DFT results

Calculations on cubic BiNaSe₂ [Fd3̄m, #227] with PBE+D3 yield an atomic volume of 27 Å3/atom.